[r2SCAN] KCaH₃ (Pnma, No. 62): mass per unit volume = 1.56 g/cc, decomposition energy ΔE_d (compound minus competing phases) = 34 meV/atom, cohesive energy = 2.47 eV/atom
[r2SCAN] ThCl (thorium monochloride) (R3̄m, No. 166): mass per unit volume = 6.81 g/cc, decomposition energy ΔE_d (compound minus competing phases) = 180 meV/atom, cohesive energy = 5.01 eV/atom, density of states at the Fermi level = 0.29 per eV per atom
[r2SCAN] CaMgPd (P6̄2m, No. 189): mass per unit volume = 4.24 g/cc, decomposition energy ΔE_d (compound minus competing phases) = 9 meV/atom, cohesive energy = 3.22 eV/atom, density of states at the Fermi level = 0.35 per eV per atom
[r2SCAN] K₂TaNbN₄ (I4̄, No. 82): mass per unit volume = 4.62 g/cc, decomposition energy ΔE_d (compound minus competing phases) = 8 meV/atom, cohesive energy = 5.46 eV/atom
[r²SCAN+rVV10] Hf₂TiS₆ (P3̄1m, No. 162): mass per unit volume = 5.16 g/cc, decomposition energy ΔE_d (compound minus competing phases) = 14 meV/atom, cohesive energy = 5.78 eV/atom
[r²SCAN+rVV10] NaZnMoO₄(OH) (P2₁2₁2₁, No. 19): mass per unit volume = 4.10 g/cc, decomposition energy ΔE_d (compound minus competing phases) = -2 meV/atom, cohesive energy = 4.74 eV/atom; vs observed: NaZnMoO4(OH) (Pnma): density = 3.965 g/cm³ (single crystal, calculated from lattice parameters, X-ray)
[r²SCAN+rVV10] LaTcN₃ (Pm3̄m, No. 221): mass per unit volume = 7.65 g/cc, cohesive energy = 5.89 eV/atom, density of states at the Fermi level = 0.265 per eV per atom
[r2SCAN] WReC (P3m1, No. 156): mass per unit volume = 17.52 g/cc, decomposition energy ΔE_d (compound minus competing phases) = 419 meV/atom, cohesive energy = 7.41 eV/atom, density of states at the Fermi level = 0.60 per eV per atom
[r2SCAN] RbCaH₃ (rubidium calcium hydride) (Pm3̄m, No. 221): mass per unit volume = 2.32 g/cc, decomposition energy ΔE_d (compound minus competing phases) = 9 meV/atom, cohesive energy = 2.46 eV/atom
[r2SCAN] cubic potassium hexafluorosilicate (Fm3̄m, No. 225): mass per unit volume = 2.82 g/cc, decomposition energy ΔE_d (compound minus competing phases) = -73 meV/atom, cohesive energy = 4.71 eV/atom; vs observed: density = 2.665 g/cm³ (cubic, 290 K)
[r²SCAN+rVV10] SiCH2Br2 (C2/m): mass per unit volume = 2.85 g/cc, decomposition energy ΔE_d (compound minus competing phases) = 59 meV/atom, cohesive energy = 3.84 eV/atom
[r²SCAN+rVV10] rhombohedral perovskite cesium germanium bromide: mass per unit volume = 4.24 g/cc, decomposition energy ΔE_d (compound minus competing phases) = -28 meV/atom, cohesive energy = 3.10 eV/atom